Simulation summary

NbV₃O₈ (niobium vanadium oxide) in Cm by r2SCAN+U → highest magnetic moment on any atom 1.38 μB, magnetization 0.00 T, min(E_non-FM) − EFM -2 meV per magnetic atom
NiTi₂O₅ (nickel titanium oxide) in Cmcm by r2SCAN+U → highest magnetic moment on any atom 1.68 μB, magnetization 0.00 T, min(E_non-FM) − EFM -2 meV per magnetic atom
Ti₃Zn₂O (titanium zinc oxide) in P4₁32 by r2SCAN (remark: the magnetic order is undecided) → highest magnetic moment on any atom 0.32 μB, magnetization 0.23 T, abs((N_↑ − N_↓)/(N_↑ + N_↓)) at EF 35 %, min(E_non-FM) − EFM 1 meV per magnetic atom
LiVCl4 in C2/m by r2SCAN+rVV10 → highest magnetic moment on any atom 1.70 μB, magnetization 0.00 T, min(E_non-FM) − EFM -14 meV per magnetic atom
Fe6Ga in R-3m by r2SCAN → highest magnetic moment on any atom 2.77 μB, magnetization 2.13 T, abs((N_↑ − N_↓)/(N_↑ + N_↓)) at EF 21 %, min(E_non-FM) − EFM 67 meV per magnetic atom
CsV₂I₆ (cesium vanadium iodide) in P3̄1m by r2SCAN (remark: the magnetic order is undecided) → highest magnetic moment on any atom 2.36 μB, magnetization 0.14 T, abs((N_↑ − N_↓)/(N_↑ + N_↓)) at EF 100 %, min(E_non-FM) − EFM 0.0 meV per magnetic atom
ZnFeGe₂O₆ in C2/c by r2SCAN+U → highest magnetic moment on any atom 3.48 μB, magnetization 0.00 T, min(E_non-FM) − EFM -2 meV per magnetic atom
Li₂NiMn(PO₄)₂ in P2₁/m by r2SCAN+U → highest magnetic moment on any atom 4.23 μB, magnetization 0.00 T, min(E_non-FM) − EFM -14 meV per magnetic atom
K4Fe2O5 in P21/c by r2SCAN → highest magnetic moment on any atom 3.52 μB, magnetization 0.00 T, min(E_non-FM) − EFM -269 meV per magnetic atom
olivine Fe₂SiS₄ by r2SCAN → highest magnetic moment on any atom 3.39 μB, magnetization 0.00 T, min(E_non-FM) − EFM -75 meV per magnetic atom
Co₄Ir₅ intermetallic in Immm by r2SCAN → highest magnetic moment on any atom 1.91 μB, magnetization 0.00 T, abs((N_↑ − N_↓)/(N_↑ + N_↓)) at EF 0.00 %, min(E_non-FM) − EFM -27 meV per magnetic atom
Nb₂CoGa₃ intermetallic in P6₃/mmc by r2SCAN → highest magnetic moment on any atom 1.26 μB, magnetization 0.00 T, abs((N_↑ − N_↓)/(N_↑ + N_↓)) at EF 0.00 %, min(E_non-FM) − EFM -18 meV per magnetic atom
Fe₂(SeO₄)₃ in P2₁/c by r2SCAN+U → highest magnetic moment on any atom 4.03 μB, magnetization 0.00 T, min(E_non-FM) − EFM -16 meV per magnetic atom
La₂Ni₃Ge (lanthanum nickel germanide) in P6̄m2 by r2SCAN (remark: the magnetic order is undecided) → highest magnetic moment on any atom 0.35 μB, magnetization 0.05 T, abs((N_↑ − N_↓)/(N_↑ + N_↓)) at EF 6 %, min(E_non-FM) − EFM 0.0 meV per magnetic atom
V₆MnGe (vanadium manganese germanide) in Pm3̄ by r2SCAN → highest magnetic moment on any atom 2.31 μB, magnetization 0.01 T, abs((N_↑ − N_↓)/(N_↑ + N_↓)) at EF 2 %, min(E_non-FM) − EFM 85 meV per magnetic atom
TiHg in P4/mmm by r2SCAN → highest magnetic moment on any atom 1.00 μB, magnetization 0.00 T, abs((N_↑ − N_↓)/(N_↑ + N_↓)) at EF 0.00 %, min(E_non-FM) − EFM -6 meV per magnetic atom
Sc₄NiPt₂ intermetallic in I4/mmm by r2SCAN (remark: the magnetic order is undecided) → highest magnetic moment on any atom 0.36 μB, magnetization 0.00 T, abs((N_↑ − N_↓)/(N_↑ + N_↓)) at EF 0.00 %, min(E_non-FM) − EFM -2 meV per magnetic atom
Sc₃MgIn intermetallic in Cmcm by r2SCAN (remark: the magnetic order is undecided) → highest magnetic moment on any atom 0.39 μB, magnetization 0.08 T, abs((N_↑ − N_↓)/(N_↑ + N_↓)) at EF 2 %, min(E_non-FM) − EFM -3 meV per magnetic atom
Sc3Co2In4 in P-6 by r2SCAN (remark: the magnetic order is undecided) → highest magnetic moment on any atom 1.10 μB, magnetization 0.04 T, abs((N_↑ − N_↓)/(N_↑ + N_↓)) at EF 35 %, min(E_non-FM) − EFM -15 meV per magnetic atom
Ca2FeCrO5 in Pnma by r2SCAN+U → highest magnetic moment on any atom 3.69 μB, magnetization 0.00 T, min(E_non-FM) − EFM -121 meV per magnetic atom
TlBa₂FeO₅ (thallium barium iron oxide) in Cmc2₁ by r2SCAN+U → highest magnetic moment on any atom 3.69 μB, magnetization 0.00 T, min(E_non-FM) − EFM -87 meV per magnetic atom
PrPd2O4 in I41/a by PBEsol (remark: 4f moments left out; the magnetic order is undecided) → highest magnetic moment on any atom 0.07 μB, magnetization 0.04 T, abs((N_↑ − N_↓)/(N_↑ + N_↓)) at EF 13 %, min(E_non-FM) − EFM 1 meV per magnetic atom
Ca₃YTi₄O₁₂ (calcium yttrium titanium oxide) in Pm by r2SCAN+rVV10 (remark: the magnetic order is undecided) → highest magnetic moment on any atom 0.17 μB, magnetization 0.05 T, abs((N_↑ − N_↓)/(N_↑ + N_↓)) at EF 49 %, min(E_non-FM) − EFM 0.0 meV per magnetic atom
α-CoSO₄ by r2SCAN+U → highest magnetic moment on any atom 2.62 μB, magnetization 0.00 T, min(E_non-FM) − EFM -7 meV per magnetic atom [experiment: ordered moment 3.3 μB (α, for Co, 4.2 K)]